Q: What does DFT (r2SCAN) give for orthorhombic CaMgPd2In4 in Amm2?
A: The absorption of a small sphere in water (400 to 700 nm) is 17 μm²/μm³ and the absorption of a small sphere in water (700 to 1350 nm) is 4.5 μm²/μm³.

Q: What does DFT (r2SCAN) give for tetragonal LaNi4Zn8 in I4/mmm?
A: The absorption of a small sphere in water (400 to 700 nm) is 16 μm²/μm³ and the absorption of a small sphere in water (700 to 1350 nm) is 5.5 μm²/μm³.